orthorhombic MgNiO2 (Pmmm, orthorhombic) / DFT-PBEsol / atomic volume 9.0 Å^3/atom
orthorhombic Zr2TaN3 (Immm, orthorhombic) / r2SCAN-L / atomic volume 11.6 Å^3/atom
CaHfPt2 (P4/mmm), on the lattice of CaHfNi2 / DFT-HSE06 / theoretical band gap 0.00 eV
tetragonal CdSiN2 (I-42d, tetragonal), pressure: 15 GPa / HISS / theoretical lowest direct bandgap 4.821 eV
rhombohedral Rb2ZrCl6 (R-3, rhombohedral), under biaxial strain of +3.6% in the (11-20) plane / HSE06+D3(BJ) / strain energy Es 6.357 meV/atom / average in-plane stress (tensile positive) 0.878 GPa
rhombohedral BaTiO3 (R3m, rhombohedral) / DFT (LDA) / theoretical lowest direct bandgap 2.612 eV [experiment: BaTiO3 (tetragonal, P4mm): smallest direct gap 3.13 eV (single crystal, 298 K, from k^2 extrapolation, optical absorption edge)]
tetragonal ScIr2Ga2 (I4/mmm, tetragonal), lattice parameters set to LaIr2Ga2 values / MACE-MPA-0 (machine-learned potential) (remark: without LO-TO splitting) / maximum zone-center phonon frequency (no LO-TO splitting) 213 1/cm
hexagonal AlZr3 (P-6m2, hexagonal), lattice parameters set to MgZr3 values / DFT-r2SCAN / theoretical band gap 0.00 eV [experiment: unstrained AlZr3 (Pm-3m): band gap 0 eV (a metal, no gap)]